With GFN1-xTB (tight binding), we obtain for AlGa3N4 (Cm) (Cm order with 46% unlike pairs) an E − E(Cm order, 42% unlike pairs) of -0.970 meV/atom.